rhombohedral Cd4ZnS3Se2 (R3m, #160)
functional: mBJ
electron effective mass: 0.22 m_0

Sr3Hf2SnO9 (P-3m1), +1.6% biaxial strain in the (0001) plane
functional: WC
electron effective mass: 0.39 m_0

trigonal Rb4PtPdC4 (P-3m1, #164)
functional: WC
electron effective mass: 0.35 m_0

BiAlO3 (R3m), +3% biaxial strain in the (0001) plane
functional: PBE+D3(BJ)
electron effective mass: 0.33 m_0

orthorhombic Ga2Al3Sb5 (Imm2, #44), -1.5% (100) biaxial strain
functional: r²SCAN
electron effective mass: 0.17 m_0

monoclinic InAlB2N4 (Pm, #6), +3% (010) biaxial strain
functional: PBE
electron effective mass: 0.22 m_0

monoclinic ZrHf3O8 (P2/m, #10)
functional: LDA
electron effective mass: 0.84 m_0

SnGeSb4Te8, 2D sheet
functional: PBE
electron effective mass: 0.10 m_0

hexagonal MoSeTe (P-6m2, #187)
functional: optB88-vdW
electron effective mass: 0.73 m_0

trigonal Li3LaPSb (P3m1, #156)
functional: LDA
electron effective mass: 0.36 m_0

rhombohedral HfSiO4 (R-3m, #166)
functional: r²SCAN
electron effective mass: 0.65 m_0

orthorhombic AlB7N8 (Fmm2, #42), at p = 2 GPa
functional: PBE+D3(BJ)
electron effective mass: 0.81 m_0

SnCO4 (P21)
functional: PBE+D3
electron effective mass: 0.46 m_0

trigonal MgZnO2 (P3m1, #156), -3.6% (0001) biaxial strain
functional: PBEsol
electron effective mass: 0.27 m_0

Ge2CO2 (I-4m2)
functional: revPBE+D3(BJ)
electron effective mass: 0.28 m_0

monoclinic Ba2LaAg5S6 (C2/m, #12)
functional: PBEsol
electron effective mass: 0.54 m_0

TaNb2VO10 (Pm)
functional: PBE
remark: doubtful
electron effective mass: 1.08 m_0

rock-salt AgBr (Fm-3m)
functional: LDA
electron effective mass: 0.17 m_0
experiment: electron mass = 0.2875 m_e (polaron mass, extrapolated to 0 K, cyclotron resonance)

trigonal GaAlN2 (P3m1, #156), with the lattice vectors of InAlN2
functional: PBE
electron effective mass: 0.17 m_0

trigonal Sc3In2AlN6 (P3m1, #156), under biaxial strain of +1.5% in the (0001) plane, other dimensions fixed
functional: PBEsol
electron effective mass: 0.38 m_0

monoclinic Cu2ScAlO4 (C2/m, #12), uniaxial [010] strain of +0.5%
functional: r²SCAN
electron effective mass: 0.67 m_0

KSrHfBiO6 (F-43m), +0.75% biaxial strain in the (111) plane
functional: PBE
remark: doubtful
electron effective mass: 0.35 m_0

WMoSe4, 2D sheet, +2.25% uniaxial strain along the shortest lattice vector, other dimensions fixed
functional: PBEsol
electron effective mass: 0.41 m_0

monoclinic W2Mo2Se7Te (Pm, #6), under biaxial strain of +1.5% in the (100) plane, other dimensions fixed
functional: GFN1-xTB (tight binding)
remark: doubtful: it relaxed to a cell whose proportions differ from the given one's by over 8%
electron effective mass: 1.12 m_0

orthorhombic SnGe2SiO8 (Imm2, #44), at p = 12 GPa
functional: LDA
electron effective mass: 0.31 m_0

Cd5Se4Te (Imm2)
functional: PBEsol
remark: doubtful: the gap is so narrow that the bands may be inverted
electron effective mass: 0.04 m_0

15R-SiC (R3m, #160), +1.2% (0001) biaxial strain
functional: GFN1-xTB (tight binding)
electron effective mass: 0.56 m_0
experiment: unstrained SiC (15R, R3m): electron mass = 1 m_e

trigonal CdZnTe2 (P3m1, #156), uniaxial [1-100] strain of -0.8%
functional: GLLB-SC
electron effective mass: 0.10 m_0

AlB4P5 (Cm)
functional: GFN1-xTB (tight binding)
remark: doubtful
electron effective mass: 0.50 m_0

BiSbO4 (I41/a), at 2.5 GPa
functional: PBE
electron effective mass: 0.75 m_0

tetragonal GeSnO2 (P4mm, #99)
functional: r2SCAN+rVV10
electron effective mass: 0.28 m_0

cubic NaBiHfTiO6 (F-43m, #216)
functional: PBEsol
remark: doubtful
electron effective mass: 0.28 m_0